Computed values

PBEsol on HSE06 geometries predicts that the (Si_Hf + W_Hf) complex in monoclinic hafnium dioxide (charge +1, spin 1/2, about C1 symmetry, nucleus: W with 7 O at 1.91 to 2.22 Å, part of the defect and with the most spin) (remark: transition-metal guests' couplings missed their lab check; the orbital term is left out, and may be large; the isotropic part lacks core polarization) has an axial ¹⁸³W hyperfine coupling b (A∥ = a + 2b) of -33.0 MHz.
r2SCAN on HSE06 geometries gives W on Hf's site next to a vacancy of O in HfZrO4 in Pc (polar orthorhombic phase, Hf and Zr in alternate (001) planes, charge -1, spin 1/2, on the O site with 1 Hf and 2 Zr at a mean 2.11 Å, about C1 symmetry, nucleus: W with 5 O at 2.02 to 2.28 Å and 1 Zr at 2.81 Å, part of the defect and with the most spin) (remark: transition-metal guests' couplings missed their lab check; this charge is never the stable one; the ground state is unsure; the orbital term is left out, and may be large; the isotropic part lacks core polarization; in a test radical the isotropic part was over 25% off the all-electron value) an axial ¹⁸³W hyperfine coupling b (A∥ = a + 2b) of -17.0 MHz.
r2SCAN on HSE06 geometries gives a W_Si center in 3C-silicon carbide (3C polytype, charge 0, spin 1, about Td symmetry, nucleus: W with 4 C at 2.03 Å, part of the defect and with the most spin) (remark: transition-metal guests' couplings missed their lab check; the orbital term is left out, and may be large; the isotropic part lacks core polarization; in a test radical the isotropic part was over 25% off the all-electron value) an axial ¹⁸³W hyperfine coupling b (A∥ = a + 2b) of 0.00 MHz.